Compound	Space group	System	measured	Method	Calculated band gap [eV]
LiAgF2 (100) surface	Pmn21	film thickness 7.8 Å	-	DFT (PBE)	1.27
NiO	-	film, in (001) orientation,, roughly 8 Å in thickness, outermost Ni sites occupied by Mg	-	DFT (PBEsol)	0.00
CoAl	-	film, in (110) orientation,, roughly 8 Å in thickness, outermost Al sites occupied by Fe	-	RPBE	0.00
HfZr2CN2 (010) surface	Immm	film thickness 4.6 Å	-	DFT (PBE)	0.00
ScHf3N	Cmcm	-	-	LDA (VWN)	0.00
wurtzite BP	-	-	BP (zincblende, F-43m): band gap 2.1 eV (300 K)	HSE06 hybrid DFT	1.67
IrPdSi2	Pmn21	-	-	RPBE	0.00
AsPTe3	C2/m	-	-	optB86b-vdW	0.23